Task: estimate the r²SCAN+rVV10 result for a wurtzite-phase ZnO (0001) layer between two grounded N-terminated VN (111) contacts (8 cation planes thick, rock-salt VN strained to fit the film, abrupt single-domain model, at the interface that the polarization points away from) (remark: not checked against measurements; an electrode reconstructed).
Answer: distance from the film's outermost cations to the electrode's first plane 3.24 Å, buckling of the electrode's first plane 0.11 Å, Bader charge of the nearer half of the electrode 2.32 e/nm², mean Bader charge of the film's outermost O -1.19 e and greatest height of the film's O beyond its outermost cations 0.73 Å

Task: estimate the r²SCAN+rVV10 result for a zero-bias junction of FE Hf₀.₅Zr₀.₅O₂(001) (Pca2_1) with Ta-terminated TaN(111) on both sides (8 cation planes thick, ordered alloy, rock-salt TaN strained to fit the film, abrupt single-domain model, polarization counted from cubic fluorite, with 1/2 O removed and 1/2 N added for each outermost cation at its top interface, polarized toward the top interface, at the interface that the polarization points away from) (remark: not checked against measurements; an electrode reconstructed).
Answer: distance from the film's outermost cations to the electrode's first plane 2.78 Å, buckling of the electrode's first plane 0.12 Å, Bader charge of the nearer half of the electrode 4.94 e/nm², mean Bader charge of the film's outermost O -1.35 e and greatest height of the film's O beyond its outermost cations 1.57 Å

Q: What does r²SCAN+rVV10 give for an MFM capacitor at 0 V (ferroelectric: Pca21 Hf₀.₅Zr₀.₅O₂ (111), both electrodes: Pt (111)) (6 cation planes thick, ordered alloy, fcc Pt strained to fit the film, abrupt single-domain model, polarization counted from cubic fluorite, with Al in place of all the outermost cations and 1/2 O removed for each outermost cation at its top interface, polarized away from the top interface, at the interface that the polarization points toward) (remark: not checked against measurements; an electrode reconstructed)?
A: The distance from the film's outermost cations to the electrode's first plane is 2.74 Å, the buckling of the electrode's first plane is 0.35 Å, the Bader charge of the nearer half of the electrode is -1.69 e/nm², the mean Bader charge of the film's outermost O is -1.22 e and the greatest height of the film's O beyond its outermost cations is 0.83 Å.

Q: What does r²SCAN+rVV10 give for a wurtzite-phase Zn₀.₆₇Mg₀.₃₃O (0001) layer between two grounded Ta-terminated TaC (111) contacts (8 cation planes thick, ordered alloy with zigzag chains of the rarer cation, rock-salt TaC strained to fit the film, single domain, at the interface that the polarization points away from) (remark: not checked against measurements; an interface reacted)?
A: The distance from the film's outermost cations to the electrode's first plane is 2.49 Å, the buckling of the electrode's first plane is 0.14 Å, the Bader charge of the nearer half of the electrode is 7.54 e/nm², the mean Bader charge of the film's outermost O is -1.37 e and the greatest height of the film's O beyond its outermost cations is 1.69 Å.

Q: What does r²SCAN+rVV10 give for a shorted capacitor of polar (Pca21) Hf0.5Zr0.5O2 (001) between Mo(110) electrodes (8 cation planes thick, ordered alloy, bcc Mo strained to fit the film, abrupt single-domain model, polarization counted from cubic fluorite, with V in place of all the outermost cations and 1/2 O added for each outermost cation at its top interface, polarized toward the top interface, at the interface that the polarization points toward) (remark: not checked against measurements; the film reconstructed here)?
A: The distance from the film's outermost cations to the electrode's first plane is 2.44 Å, the buckling of the electrode's first plane is 0.29 Å, the Bader charge of the nearer half of the electrode is 5.14 e/nm², the mean Bader charge of the film's outermost O is -1.12 e and the greatest height of the film's O beyond its outermost cations is 1.31 Å.

Task: estimate the r²SCAN+rVV10 result for a shorted capacitor of polar (Pca21) ZrO2 (001) between Mo(110) electrodes (8 cation planes thick, bcc Mo strained to fit the film, abrupt single-domain model, polarization counted from cubic fluorite, with 1 O removed for each outermost cation at its top interface, polarized away from the top interface, at the interface that the polarization points away from) (remark: not checked against measurements).
Answer: distance from the film's outermost cations to the electrode's first plane 2.61 Å, buckling of the electrode's first plane 0.12 Å and Bader charge of the nearer half of the electrode -3.66 e/nm²

Task: estimate the r²SCAN+rVV10 result for a shorted capacitor of tetragonal (P4mm) BaTiO3 (001) between Pt(001) electrodes (17 cation planes thick, ending in BaO, fcc Pt strained to fit the film, abrupt single-domain model, with La in place of all the outermost cations at its top interface, polarized away from the top interface, reached by spontaneous reversal from the opposite polarity, at the interface that the polarization points toward) (remark: not checked against measurements).
Answer: distance from the film's outermost cations to the electrode's first plane 3.14 Å, buckling of the electrode's first plane 0.07 Å, Bader charge of the nearer half of the electrode -1.65 e/nm², mean Bader charge of the film's outermost O -1.23 e and greatest height of the film's O beyond its outermost cations -0.16 Å

Q: What does r²SCAN+rVV10 give for a zero-bias junction of FE Hf₀.₅Zr₀.₅O₂(001) (Pca2_1) with O-terminated IrO₂(100) on both sides (8 cation planes thick, ordered alloy, rutile IrO2 strained to fit the film, abrupt single-domain model, polarization counted from cubic fluorite, with 1 O added for each outermost cation at its top interface, polarized toward the top interface, at the interface that the polarization points toward) (remark: not checked against measurements; the film reconstructed here)?
A: The distance from the film's outermost cations to the electrode's first plane is 2.34 Å, the buckling of the electrode's first plane is 0.41 Å, the Bader charge of the nearer half of the electrode is 1.41 e/nm², the mean Bader charge of the film's outermost O is -0.97 e and the greatest height of the film's O beyond its outermost cations is 1.90 Å.